monoclinic Bi2BrS4Sc (C2/m, monoclinic) by r2SCAN+rVV10 => enthalpy of formation -1.08 eV/atom
Ba0.75Ca0.25Al4 (I4/mmm), random alloy by r2SCAN => enthalpy of formation -0.26 eV/atom
Cr3Ge0.75Ir0.25 (Pm-3n, cubic), substitutionally disordered alloy by r2SCAN => enthalpy of formation 0.01 eV/atom
TixZr1−xS3 (x = 0.1) (P2_1/m, monoclinic), substitutionally disordered alloy by r2SCAN+rVV10 => enthalpy of formation -1.41 eV/atom
CuInxGa1−xSe2 (x = 0.125) (I-42d, tetragonal), substitutionally disordered alloy by r2SCAN => enthalpy of formation -0.57 eV/atom
cubic La3Sn (Pm-3m, cubic) by r2SCAN => enthalpy of formation -0.56 eV/atom
rhombohedral O12S3Y2 (R-3c, rhombohedral) by r2SCAN => enthalpy of formation -2.32 eV/atom; vs lab value: O12S3Y2 (phase not stated): formation enthalpy = -2.409 eV/atom (298 K)
pekovite (B2O8Si2Sr) by r2SCAN => enthalpy of formation -3.00 eV/atom
LaxCa1−xMg2Ni9 (x = 0.2) (R-3m, rhombohedral), substitutionally disordered alloy by r2SCAN => enthalpy of formation -0.14 eV/atom
monoclinic S3SeTaW (Pm, monoclinic) by r2SCAN+rVV10 => enthalpy of formation -0.98 eV/atom
(YxSc1−x)2Si2O7 (x = 0.35) (C2/m, monoclinic), substitutionally disordered alloy by r2SCAN (remark: The cell didn't keep the structure that is given, since the atoms of one kind of site moved 0.12 Å together, so its values are those of a distorted form) => enthalpy of formation -3.46 eV/atom
monoclinic Ag2S6TeV3 (Pm, monoclinic) by r2SCAN => enthalpy of formation -0.84 eV/atom
cubic ordered Cd0.875Zn0.125Te (F-43m, cubic) by r2SCAN+rVV10 => enthalpy of formation -0.51 eV/atom
VO(PO4) (P4/n) by r2SCAN+rVV10 => enthalpy of formation -2.46 eV/atom; vs lab value: VO(PO4) (phase not stated): formation enthalpy = -2.4556 eV/atom (298 K)
La3Ir0.125Ta0.875O7 (Cmcm), random alloy by r2SCAN (remark: The cell didn't keep the structure that is given, since the atoms of one kind of site moved 0.14 Å together, so its values are those of a distorted form) => enthalpy of formation -3.55 eV/atom
Zr0.25Sc0.75B12 (Fm-3m, cubic), substitutionally disordered alloy by r2SCAN => enthalpy of formation -0.23 eV/atom